r²SCAN run on ordered PbSn4Se2.5Te2.5 (space group P1, #1) finished: lattice constant a = 4.388 Å, lattice constant b = 9.059 Å, lattice constant c = 15.84 Å
EV93 run on W2TaS6 (space group Cm, #8) finished: density of states within about 0.2 eV of the Fermi level = 0.304 states/eV per atom
r²SCAN run on CdCN2 (space group R-3m), B substituting for C, 1 in 16 finished: substitution energy = 0.4 eV
GGA-PBEsol run on Ti8Co6PdPt (space group P2/m) (remark: doubtful) finished: mean distance from Pt to its 14 nearest neighbours = 2.787 Å, mean distance from Pd to its 14 nearest neighbours = 2.797 Å